splitting of surface-bound SiH₂I₂ into surface-bound SiH₂I and I on the Ni/Si-terminated (111) face of NiSi already carrying 8.6 CO adsorbates per square nanometer, 1.16 nm² cell by optB88-vdW//rev-vdW-DF2 (remark: the same calculation in rev-vdW-DF2 missed its lab check on clean surfaces' barriers; the surface itself rearranges; the layer rearranges into a higher form than its reference, and a lower one may exist) → reverse E_a relative to isolated adsorbed products 2.43 eV
bond-breaking step CH₃CH₂OH* → CH₃CH₂O* + hydrogen adatom on iridium (111) with a preadsorbed CO density of 7.8 nm⁻², 1.03 nm² cell by RPBE//rev-vdW-DF2 (remark: the layer rearranges into a higher form than its reference, and a lower one may exist) → reverse E_a relative to isolated adsorbed products 0.50 eV, transition-state energy relative to that on the clean surface, both referenced to the gas phase 0.82 eV
H transfer to the surface (Si₂H₆* → SiH₃SiH₂* + H*) on the Si-terminated (112) slab of tetragonal MoSi₂ with a preadsorbed Br layer of 6.5 atoms nm⁻², 1.24 nm² cell by RPBE//rev-vdW-DF2 (remark: the surface itself rearranges; the layer rearranges into a higher form than its reference, and a lower one may exist; the layer has a lower arrangement that the search missed) → reverse E_a relative to isolated adsorbed products 1.18 eV
reaction Si3H8* → SiH3SiHSiH3* + H* on Si-terminated IrSi(011) (axes b < a < c) precovered with 4.4 PF3 per nm², 1.57 nm² cell by optB88-vdW//rev-vdW-DF2 (remark: the same calculation in rev-vdW-DF2 missed its lab check on clean surfaces' barriers; an adsorbate has partly split) → reverse E_a relative to isolated adsorbed products 1.83 eV
decomposition of SiHI₂* to SiI₂* + H* over silicon-terminated Mo₃Si(110) with preadsorbed nitrogen (14.8 atoms/nm²), 1.35 nm² cell by RPBE//rev-vdW-DF2 (remark: the surface itself rearranges; the layer rearranges into a lower form than its reference; the layer has a lower arrangement that the search missed; counts from the reactant's rearranged layer; the top may be too high, as its layer is in a higher form than the reactant's; may include a further rebuilding of the surface; the products may have a lower form, or attract; the top lies below the separated reactants or products) → reverse E_a relative to isolated adsorbed products -0.69 eV
surface reaction CH₂(a) → CH(a) + H(a) on the Si termination of TaSi₂(10-12) in the presence of 15.7 preadsorbed Si atoms per nm², 1.53 nm² cell by RPBE//rev-vdW-DF2 (remark: the surface itself rearranges; the layer rearranges into a higher form than its reference, and a lower one may exist; an adsorbed state may be short-lived; the layer has a lower arrangement that the search missed; the barrier may be too high, as the path starts above the reactants' lowest state; the layer is metastable; only an estimate, as no saddle converged) → reverse E_a relative to isolated adsorbed products 1.44 eV
reaction Si₃H₈* → SiH₃SiHSiH₃* + H* on Si-terminated CoSi₂(111) precovered with 3.6 CO per nm², 1.12 nm² cell by optB88-vdW//rev-vdW-DF2 (remark: the same calculation in rev-vdW-DF2 missed its lab check on clean surfaces' barriers; an adsorbed state may be short-lived) → reverse E_a relative to isolated adsorbed products 1.10 eV
H₂* → 2 H* step over Mo(110) with ethylcyclopentadienyl (EtCp) preadsorbed at 2.3 ligands/nm², 1.75 nm² cell by rev-vdW-DF2 (remark: this method missed its lab check on clean surfaces' barriers; the saddle has no imaginary mode on a rigid slab; the saddle is mainly another motion than the bond's breaking) → reverse E_a relative to isolated adsorbed products 1.26 eV, transition-state energy referenced to the vapor-phase reactant -0.16 eV